Calculated properties

Within harmonic transition-state theory on optB88-vdW//rev-vdW-DF2, the bimolecular surface reaction of RuCl2(CO)3 and AlH3 adsorbates to RuCl(CO)3 and AlH3Cl adsorbates on the (0001) face of ruthenium (remark: the same calculation in rev-vdW-DF2 missed its lab check on barriers; the saddle has no imaginary mode on a rigid slab; the saddle is mainly another motion than the bond's breaking) is found to have a log10 of the forward rate constant in s⁻¹ (200 °C, per site at unit coverages) of 8.0, a log10 of the forward rate constant in s⁻¹ (300 °C, per site at unit coverages) of 8.7, a log10 of the forward rate constant in s⁻¹ (400 °C, per site at unit coverages) of 9.3 and a log10 of the backward rate constant in s⁻¹ (300 °C, per site at unit coverages) of -0.1.